First-principles data

InGaZnO4 in the amorphous state, Zn atom (bonded to 4 O; 3.88 Å from the defect) (the lower in shift of 2 such) at an O vacancy holding one H (charge -1; as H on metal; the missing O was bonded to 1 In and 3 Ga; nearest metals Ga at 2.0 Å, Ga at 2.2 Å, Ga at 2.5 Å, In at 2.5 Å and In at 2.9 Å)
functional: DFT-r2SCAN
remark: not checked against measurements; a learned potential made the glass; metals trap two of the electrons, and in HSE06 such forms are almost never as stable as charge +1; without the cell's charged background, about 0.2 eV higher per unit of positive charge; with the core hole its sign may differ
initial-state Zn 1s binding-energy shift (relative to its element's mean in the defect-free film): -0.03 eV
initial-state Zn 1s binding-energy shift (relative to the same atom without the defect): -0.22 eV